Simulation summary

* amorphous In-Ga-O with In:Ga = 1:1, O atom (bonded to 2 In and 1 Ga; to 1 In and 2 Ga without the defect; 2.72 Å from the defect) at an O vacancy (charge +2; the missing O was bonded to 1 In and 2 Ga; nearest metals In at 2.1 Å, Ga at 2.2 Å, Ga at 2.3 Å, Ga at 2.7 Å and Ga at 3.2 Å): LAK on r2SCAN geometries (remark: such values missed their lab check; a learned potential made the glass; includes a lasting rearrangement of the glass) quadrupole coupling C_Q of ¹⁷O 5.41 MHz
* one chlorine atom introduced into the amorphous Ti₃₇Al₂₇C₃₆ structure, in one cell, at the highest saddle of the easiest endless path, with nearby atoms Al 2.35, Al 2.44, Ti 2.46, Ti 2.47, Ti 2.86 Å away, without zero-point energy: r2SCAN (remark: not checked against measurements; a site's energy may be too low, if the glass itself settled; a most stable site has a host atom moved to another place, and a lower one may have been missed; for H in metallic glasses such barriers are mostly above the measured ones; a learned potential made the glass) activation energy of diffusion 2.14 eV
* reaction Mo(C6H6)2* → Mo(cyclo[CCHCHCHCHCH])(C6H6)* + H* on Mo(110) precovered with 4.6 H per nm², supercell area of 1.75 nm²: harmonic transition-state theory on r2SCAN+rVV10//rev-vdW-DF2 (remark: the same calculation in rev-vdW-DF2 missed its lab check on clean surfaces' barriers; may be too fast, as any rise to the separated fragments isn't counted) log10 of the forward rate constant in s⁻¹ (200 °C) 6.2, log10 of the forward rate constant in s⁻¹ (300 °C) 7.4, log10 of the forward rate constant in s⁻¹ (400 °C) 8.2
* an O vacancy with added 2 H near the interface of amorphous Al2O3 on amorphous InGaZn4O7, 6.4 Å into the amorphous InGaZn4O7 from interface 1: r2SCAN (remark: one site in one model; the passivant doesn't stay bonded at the defect; a nearby site is lower; a lower state of another sort isn't counted; includes a wider rearrangement of the stack; not checked against measurements) binding energy (positive if bound) relative to 2 free H atoms (Fermi level at the CBM of amorphous InGaZn4O7) 6.12 eV
* Kr–Ag pair (neutral atoms, isolated), lowest electronic state found, classical scattering, repulsive part of the potential, vs. center-of-mass energy: scalar-relativistic ωB97M-V (remark: not checked against measurements) momentum-transfer cross section (at 100 eV) 4.76 Å², momentum-transfer cross section (at 300 eV) 3.04 Å², momentum-transfer cross section (at 1000 eV) 1.72 Å², momentum-transfer cross section (at 3000 eV) 0.894 Å²
* gas-phase electron–Ta(O)H collision process yielding the TaO⁺ fragment ion, a neutral H atom and 2 free electrons: ωB97M-V//ωB97X-D3(BJ) (remark: not checked against measurements; a ground state's spin is unsure) thermochemical threshold energy at 0 K 10.53 eV
* Ir(111) + 15.7 S/nm² (adsorbed on the bare surface), 0.76 nm² supercell: r2SCAN+rVV10 (remark: a rebuilt layer, which a real surface needn't reach) mean Bader charge before the modification (lifted surface Ir bonded to 4 S of the added atoms) -0.07 e, mean Bader charge after the modification (lifted surface Ir bonded to 4 S of the added atoms) 0.39 e, mean length of the intact back bonds to Ir before the modification (lifted surface Ir bonded to 4 S of the added atoms) 2.710 Å, mean length of the intact back bonds to Ir after the modification (lifted surface Ir bonded to 4 S of the added atoms) 2.763 Å
* gaseous YH2(OH), name: dihydrido(hydroxo)yttrium: binary-encounter-Bethe (BEB) theory on Hartree-Fock orbitals with an ωB97M-V threshold (remark: not checked against measurements; Hartree-Fock's electronic state may differ from DFT's) total electron-impact ionization cross section at 70 eV 7.49 Å², total electron-impact ionization cross section at 100 eV 7.17 Å², total electron-impact ionization cross section at 200 eV 5.62 Å², total electron-impact ionization cross section at 500 eV 3.30 Å², total electron-impact ionization cross section at 1000 eV 2.00 Å²
* isolated Sn atom on a suspended pristine GaSe monolayer: rev-vdW-DF2 on r2SCAN+rVV10 geometries (remark: the same calculation in r2SCAN+rVV10 missed its lab check) binding energy (at its deepest site, against the free atom, positive if bound) 0.88 eV
* the reaction Ni(acac)2(g) + 4 SiH2I2(g) → NiSi2(s) + 2 CH3C(O)CHCCH2(g) + 2 SiI2(g) + H2(g) + 2 H2O(g) + 4 HI(g), acac: acetylacetonate: r2SCAN+rVV10//rev-vdW-DF2 (remark: this method missed its lab check, putting depositions too far uphill) electronic reaction energy 8.37 eV, reaction free energy with each gas at 1 bar (200 °C) 3.61 eV, reaction free energy with each gas at 1 bar (300 °C) 2.70 eV, reaction free energy with each gas at 1 bar (400 °C) 1.79 eV
* Ru dissolved interstitially in amorphous silicon nitride SiN:H with 20% H, charge -1 e, most stable site in each amorphous cell, cell-averaged: r2SCAN (remark: this method missed its lab check; the glass is a bond-switching model) distance from Ru to its nearest atom 1.64 Å
* gas-phase oxidative addition Ir(C2H4)Cp + HCl → IrH(C2H4)CpCl: ωB97X-D3(BJ) Hirshfeld charge on the Ir in the product 0.20 e
* Ruddlesden-Popper Sr2TiO4, (001) film at 0% biaxial strain, space group I4/mmm: r2SCAN+rVV10 (remark: not checked against measurements) mean bond length of Sr 2.661 Å, shortest bond of Sr 2.466 Å, effective coordination number of Sr 8.7, largest displacement of Sr from its ideal site 0.04 Å, mean bond length of Ti 1.952 Å, shortest bond of Ti 1.938 Å
* alpha-quartz SiO₂, complex of Mg replacing Si and H at an interstitial site, charge 0, spin 1/2, about C1 symmetry, nucleus: Si with 4 O at 1.61 Å, 1.61 Å from the atom with the most spin: HSE06 net spin on the atom (in its Voronoi cell) -0.001 electrons, net s spin on the atom (in its PAW sphere) -0.002 electrons, net p spin on the atom (in its PAW sphere) -0.004 electrons, net d spin on the atom (in its PAW sphere) 0.003 electrons
* rutile TiO2 with 1 Y for Ti and 1 F for O in 8 formula units, lowest arrangement found, stress-free, space group Cm: PBEsol (remark: not checked against measurements) lowest zone-center optical phonon (24-atom cell, no LO-TO splitting) 51 cm-1, highest zone-center optical phonon (24-atom cell, no LO-TO splitting) 807 cm-1
* c-BP, As at an interstitial site, in the q = -1 charge state: HSE06 (remark: from a small supercell, whose images affect the defect strongly) on-site force constant of As (softest direction) 9.3 eV/Å², on-site force constant of As (intermediate direction) 26.6 eV/Å², on-site force constant of As (stiffest direction) 36.9 eV/Å²
* Al(CH₃)₃I(ads) → Al(CH₃)₃(ads) + I(ads) on Al-terminated Al₃Ti(110): r2SCAN+rVV10//rev-vdW-DF2 (remark: the same calculation in rev-vdW-DF2 missed its lab check; only an estimate, as no saddle converged) activation barrier from the adsorbed reactant 0.18 eV
* amorphous multicomponent oxide with In, Ga and Zn cations in a mole ratio of 3:1:2, O atom (bonded to 2 In and 1 Zn; 2.72 Å from the defect) at an O vacancy holding two H (charge 0; as two H on metals; the missing O was bonded to 2 In, 1 Ga and 1 Zn; nearest metals In at 2.1 Å, In at 2.1 Å, Ga at 2.3 Å, Zn at 2.8 Å and Ga at 3.3 Å): HSE06 on r2SCAN geometries (remark: such values missed their lab check; a learned potential made the glass; includes a lasting rearrangement of the glass) quadrupole coupling C_Q of ¹⁷O 3.42 MHz
* Al-Ta co-doped m-Hf₀.₅Zr₀.₅O₂ (P21/c), 6.25 cat% Al and 6.25 cat% Ta, in-plane cell vectors of the polar phase's (001) plane scaled by +2% biaxial strain, own orientation of lowest energy, one special quasi-random Hf₁₄Zr₁₄Al₂Ta₂O₆₄ cell: HSE06 on r2SCAN+rVV10 geometries (remark: not checked against measurements) theoretical band gap (counting any defect levels) 5.20 eV
* unsupported 8-cation-layer (011) slab cleaved from ferroelectric o-HfO₂ (Pca21), substitutions of 2 N for 3 O on both sides, 1 per 37 Å² cell on each, polar c-axis: r2SCAN+rVV10 (remark: not checked against measurements) polar displacement in the film's middle as a share of the bulk's (along the bulk's direction) 44 %, polar displacement of the cations relative to the anions in the film's middle (in-plane magnitude) 0.121 Å, polar displacement of the cations relative to the anions in the film's middle (toward the positive face) 0.066 Å
* Hf(NMe2)4 adsorbed on fluorinated rutile TiO2(110), with 5.2 terminal F and 5.2 bridging F per nm², coverage 0.87 per nm², intact: RPBE-D3//r2SCAN+rVV10 (remark: not checked against measurements; its spin isn't that in which it was relaxed; the gap nearly closes, so it's sensitive to the cell and method; depends on the slab's thickness; the surface is metastable, as it has a lower form; at best metastable, as a reacted form is lower in r2SCAN+rVV10) adsorption energy (negative if bound) -2.47 eV
* NH₂/NH-terminated amorphous Si₃N₄ (4.3 NH₂/nm², 4.3 NH/nm²), reaction [C6H5S]* + Mo(CO)6 → [C6H5S]Mo(CO)5* + CO at a full inhibitor layer of benzenethiol (bound by PhSH + NH2* → C6H5S* + NH3; 3.4 per nm²), less one molecule per cell,, 1.16 nm² supercell, gas pressure 10 Pa: transition-state theory on ωB97M-V//r2SCAN+rVV10 (remark: not checked against measurements; from a constrained structure, not a true saddle; its edge-sharing tetrahedra may be unusually reactive; one patch of a glass that a learned potential made; the slab has a lower form; with estimated vibrations) log10 of the net rate per site in s⁻¹, ignoring competing reactions (150 °C) -22.2, log10 of the net rate per site in s⁻¹, ignoring competing reactions (250 °C) -18.1, log10 of the net rate per site in s⁻¹, ignoring competing reactions (350 °C) -15.3
* thermal ALD of PtSi on Si-terminated PtSi(011) (axes b < a < c) from Pt(CH3)3Cp, then SiH3Cl, doses: 10 Pa for 2 s then 100 Pa for 10 s, with 5 s purges: a mean-field microkinetic model on optB88-vdW//rev-vdW-DF2 (worse than guessing on published processes) (remark: this model missed its lab check; the model has no sink for the precursor's carbon, so any that stays limits growth; saturation is unsure, as dense layers rebuild the surface; no growth of PtSi, with solid SiC favoured; that may be false, as this functional puts deposition too far uphill; not yet steady) net Pt growth per cycle (200 °C) 0.00 atoms/nm², net Si growth per cycle (200 °C) 0.00 atoms/nm², net Pt growth per cycle (300 °C) 0.0080 atoms/nm², net Si growth per cycle (300 °C) 0.0080 atoms/nm², net Pt growth per cycle (400 °C) 0.0071 atoms/nm², net Si growth per cycle (400 °C) 0.0071 atoms/nm²
* adsorbate-free Ta(110) surface, ordered monolayer of the phosphonic acid C18H39O3P (R-PO(OH)2 → RPO3H* + ½ H2, R = octadecyl): rev-vdW-DF2 (remark: this kind of calculation missed its lab check) packing density with the lowest energy per molecule (out of 3.72, 4.35 and 5.21) 3.72 molecules/nm²